DFT results

Crystal & Method & Remark & Result \\
\hline
gas-phase reaction Te(NMe2)2 → Te(NMe2) + NMe2 & a collision-limit estimate on r²SCAN-D4//PBE0-D3(BJ) & not checked against measurements & upper limit of log10 k∞ (k∞ in s⁻¹) at 200 °C 3.7; upper limit of log10 k∞ (k∞ in s⁻¹) at 300 °C 6.5; upper limit of log10 k∞ (k∞ in s⁻¹) at 400 °C 8.5 \\
gas-phase reaction TaCl5(PH3) → TaCl5 + PH3 & a collision-limit estimate on PBE0-D3(BJ) & not checked against measurements & upper limit of log10 k∞ (k∞ in s⁻¹) at 200 °C 10.2; upper limit of log10 k∞ (k∞ in s⁻¹) at 300 °C 11.4; upper limit of log10 k∞ (k∞ in s⁻¹) at 400 °C 12.3 \\
gas-phase reaction HfCp2(OtBu)2 → HfCp2(OtBu) + OtBu & a collision-limit estimate on ωB97M(2)//PBE0-D3(BJ) & not checked against measurements & upper limit of log10 k∞ (k∞ in s⁻¹) at 200 °C -26.6; upper limit of log10 k∞ (k∞ in s⁻¹) at 300 °C -18.3; upper limit of log10 k∞ (k∞ in s⁻¹) at 400 °C -12.5 \\
gas-phase reaction GeF3(OH) → GeF2(OH) + F & a collision-limit estimate on CCSD(T)//PBE0-D3(BJ) & not checked against measurements & upper limit of log10 k∞ (k∞ in s⁻¹) at 200 °C -41.0; upper limit of log10 k∞ (k∞ in s⁻¹) at 300 °C -30.7; upper limit of log10 k∞ (k∞ in s⁻¹) at 400 °C -23.5 \\
gas-phase reaction [WCl5]2 → 2 WCl5 & a collision-limit estimate on CCSD(T)//PBE0-D3(BJ) & not checked against measurements; a ground state's spin is unsure; spin-orbit coupling is treated only roughly; at the collision or kT/h limit & upper limit of log10 k∞ (k∞ in s⁻¹) at 400 °C 13.1 \\
gas-phase reaction Co(OAc)2 → Co(OAc) + OAc & a collision-limit estimate on PBE0-D3(BJ) & not checked against measurements & upper limit of log10 k∞ (k∞ in s⁻¹) at 200 °C -31.7; upper limit of log10 k∞ (k∞ in s⁻¹) at 300 °C -22.8; upper limit of log10 k∞ (k∞ in s⁻¹) at 400 °C -16.5 \\
gas-phase reaction Mo(NtBu)2F2 → Mo(NtBu)2F + F & a collision-limit estimate on PBE0-D3(BJ) & not checked against measurements & upper limit of log10 k∞ (k∞ in s⁻¹) at 200 °C -39.4; upper limit of log10 k∞ (k∞ in s⁻¹) at 300 °C -29.4; upper limit of log10 k∞ (k∞ in s⁻¹) at 400 °C -22.3 \\
gas-phase reaction BMe2(NEt2) → BMe2 + NEt2 & a collision-limit estimate on CCSD(T)//PBE0-D3(BJ) & not checked against measurements & upper limit of log10 k∞ (k∞ in s⁻¹) at 200 °C -36.8; upper limit of log10 k∞ (k∞ in s⁻¹) at 300 °C -26.8; upper limit of log10 k∞ (k∞ in s⁻¹) at 400 °C -19.8 \\